{"compound": "cubic Ta (elemental tantalum)", "space_group": "Pm-3n", "method": "r2SCAN", "bulk modulus B [GPa]": 206, "measured": "Ta (bcc, Im-3m): bulk modulus = 200 GPa"}
{"compound": "monoclinic Rb2SeS4", "space_group": "C2", "system": "pair: S Se", "method": "a learned potential, in random cells that it relaxed and DFT didn't", "MLFF-predicted energy of ordering for MLFF-relaxed structures not relaxed in DFT [meV/atom]": 1}
{"compound": "tetragonal Ba3GeO4", "space_group": "P-4", "method": "r2SCAN", "cell volume per atom [Å³ per atom]": 20}
{"compound": "monoclinic copper ruthenium vanadium oxide Cu7RuV8O32", "space_group": "C2/m", "method": "r2SCAN+U+rVV10", "bulk modulus B [GPa]": 114}
{"compound": "monoclinic silver gold selenide AgAuSe(11-1) surface", "space_group": "C2/m", "method": "r2SCAN", "remark": "perhaps lowered by a distortion", "surface energy σ [J/m^2]": 0.2}
{"compound": "monoclinic Sn(SO4)2 (stannic sulfate)", "space_group": "P21/c", "method": "HSE06", "calculated smallest valence-to-conduction band separation at the same k-point [eV]": 4.65, "mass per unit volume [g/cm^3]": 3.42, "formation energy ΔEcp relative to the most competing phases [meV/atom]": 7}
{"compound": "Ag2HfI6", "space_group": "Fdd2", "method": "HSE06", "calculated band-gap energy [eV]": 2.4}
{"compound": "Ca2Sn3O8", "space_group": "C2/m", "method": "r2SCAN", "bulk modulus B [GPa]": 122}
{"compound": "cubic cesium calcium germanide Cs6CaGe8", "space_group": "Pa-3", "method": "r2SCAN", "modulus of elasticity in shear [GPa]": 4, "elastic modulus (E) [GPa]": 12}
{"compound": "monoclinic rhodium platinum phosphide RhPtP4", "space_group": "P21/c", "system": "slab: large", "method": "r2SCAN", "energy of hydrogen adsorption with the regularized-restored SCAN (r²SCAN) functional [eV]": -0.71, "energy of sulfur adsorption with the regularized-restored SCAN (r²SCAN) functional [eV]": -0.61, "hydrogen adsorption energy minus sulfur adsorption energy with the r2SCAN meta-GGA functional [eV]": -0.10}
{"compound": "LiMgBN2", "space_group": "I-4m2", "method": "r2SCAN+rVV10", "cell volume per atom [Å³ per atom]": 13}
{"compound": "monoclinic AlNbSe2I5", "space_group": "C2/m", "method": "r2SCAN+rVV10", "modulus of elasticity in shear [GPa]": 9, "elastic modulus (E) [GPa]": 21}